First-principles data

r2SCAN+U gives CaLaMnNbO6 [P21] a density of 5.47 g/cm^3 and an energy relative to competing phases of -20 meV per atom.
DFT-r2SCAN gives CaMg5P4 [P-3m1, no. 164] a density of 2.31 g/cm^3, an energy relative to competing phases of 21 meV per atom and an energy of cohesion of 3.38 eV per atom.
DFT-r2SCAN predicts that Zr4GaN2 [Cmcm, no. 63] has a density of 7.01 g/cm^3, an energy relative to competing phases of 35 meV per atom, an energy of cohesion of 6.40 eV per atom and a total DOS at the Fermi energy of 0.34 per eV per atom.
DFT-r2SCAN gives TiCu4Si3 [P4/mmm, no. 123] a density of 5.87 g/cm^3, an energy of cohesion of 4.43 eV per atom and a total DOS at the Fermi energy of 0.288 per eV per atom.
DFT-r2SCAN predicts that Ga2Ge2S5 [Pna2_1, no. 33] has a density of 3.59 g/cm^3, an energy relative to competing phases of 23 meV per atom and an energy of cohesion of 3.70 eV per atom.
DFT-r2SCAN gives Cu2ZnSiSe2S2 [Pmn2_1, no. 31] a density of 4.72 g/cm^3, an energy relative to competing phases of 18 meV per atom and an energy of cohesion of 3.68 eV per atom.
r2SCAN+rVV10 gives LiSn4Te7 [P-3m1, no. 164] a density of 6.28 g/cm^3, an energy relative to competing phases of 18 meV per atom, an energy of cohesion of 3.08 eV per atom and a total DOS at the Fermi energy of 0.29 per eV per atom.
DFT-r2SCAN predicts that Ni3Mo2O8(TeO3) [C2/m, no. 12] has a density of 5.47 g/cm^3, an energy relative to competing phases of -6 meV per atom and an energy of cohesion of 5.09 eV per atom.
DFT-r2SCAN predicts that Nb6InSb [Pm-3] has a density of 8.87 g/cm^3, an energy relative to competing phases of 21 meV per atom, an energy of cohesion of 5.65 eV per atom and a total DOS at the Fermi energy of 1.23 per eV per atom.
DFT-r2SCAN gives Au2ZrAl [Fm-3m, no. 225] a density of 11.79 g/cm^3, an energy relative to competing phases of 38 meV per atom, an energy of cohesion of 4.59 eV per atom and a total DOS at the Fermi energy of 0.30 per eV per atom.
DFT-r2SCAN predicts that ThCr2Si2-type SrPd2Sb2 has a density of 7.59 g/cm^3, an energy relative to competing phases of 13 meV per atom, an energy of cohesion of 3.82 eV per atom and a total DOS at the Fermi energy of 0.36 per eV per atom.
DFT-r2SCAN predicts that HfNi4P2 [P4_2/mnm, no. 136] has a density of 9.46 g/cm^3, an energy relative to competing phases of -19 meV per atom, an energy of cohesion of 5.34 eV per atom and a total DOS at the Fermi energy of 0.77 per eV per atom.
DFT-r2SCAN gives Ti3Co2Ga3 [P-62m, no. 189] a density of 6.87 g/cm^3, an energy relative to competing phases of 42 meV per atom, an energy of cohesion of 4.48 eV per atom and a total DOS at the Fermi energy of 0.44 per eV per atom.
DFT-r2SCAN predicts that Li2ZnSiS4 [Pc, no. 7] has a density of 2.52 g/cm^3, an energy relative to competing phases of -26 meV per atom and an energy of cohesion of 3.82 eV per atom.
DFT-r2SCAN gives GdUTe4 [Imm2] a density of 7.94 g/cm^3, an energy relative to competing phases of -3 meV per atom, an energy of cohesion of 4.34 eV per atom and a total DOS at the Fermi energy of 0.48 per eV per atom.
DFT-r2SCAN gives BaGeSi3O9 [P-6c2, no. 188] a density of 4.03 g/cm^3, an energy relative to competing phases of -17 meV per atom and an energy of cohesion of 6.12 eV per atom.